Within r2SCAN, the point defect Sc_Au in Au2Ti (space group I4/mmm) (on 1 of 18 sublattice sites) is found to have a substitutional energy of 0.5 eV.

A neutral Ti-on-Si antisite (site 2 of 2) in Ti2Si2MoC5 (space group R3m) (40-atom cell) was studied in mBEEF, where its DOS within ~0.4 eV of EF equals 0.297 states/eV per atom.